First-principles data

compound	system	functional	remark	result
TiN(111) with F adsorbed at full coverage in the would-be N positions of the next layer	reaction F* + MoCl5 → Cl* + MoFCl4, lateral cell area 0.93 nm², under 10 Pa of gas	transition-state theory on optB88-vdW//r2SCAN+rVV10	r2SCAN+rVV10 missed its lab check on sticking probabilities; an approximate top, which may be no true saddle; with estimated vibrations	Arrhenius activation energy of the reaction from the adsorbed state at 250 °C 1.13 eV; log10 of the rate constant from the adsorbed state in s⁻¹ at 250 °C 0.9; log10(k_rev/s⁻¹) at 250 °C 1.6; log10 of the probability of reaction per gas-surface collision at 250 °C -9.8
clean (111) surface of copper	reaction Cu(dmap)2 → C10H23CuN2O2* + H* (by C-H scission; Cu(dmap)2 = bis(1-dimethylamino-2-propoxo)copper), lateral cell area 1.48 nm², under 10 Pa of gas	transition-state theory on r2SCAN+rVV10	this method missed its lab check on sticking probabilities; a lower, reacted state exists; with estimated vibrations	Arrhenius activation energy of the reaction from the adsorbed state at 250 °C 1.03 eV; log10 of the frequency factor for reaction of the adsorbed molecule in s⁻¹ at 250 °C 12.9; log10 of the rate constant from the adsorbed state in s⁻¹ at 250 °C 2.9; log10(k_rev/s⁻¹) at 250 °C 6.7; log10 of the probability of reaction per gas-surface collision at 250 °C 0.0
bare W(110)	reaction Mo(CO)6 → Mo(CO)5* + CO* at a full inhibitor layer of aniline (bound by aniline → C6H6N* + ½ H2; 2.7 per nm²), less one molecule per cell,, 1.48 nm² cell	optB88-vdW//r2SCAN+rVV10	not checked against measurements; other bonds change too	E(adsorbed products) − E(separated reactants) -3.66 eV
Si(110):H with one Si–H bond per top-layer atom	reaction Si-H* + RuO4 → Si-(RuO4·H)*, lateral cell area 1.25 nm², under 10 Pa of gas	transition-state theory on rev-vdW-DF2//r2SCAN+rVV10	this method missed its lab check on sticking probabilities; a lower path may exist; a lower, reacted state exists	log10(k_rev/s⁻¹) at 250 °C -8.5; log10 of the probability of reaction per gas-surface collision at 250 °C -1.8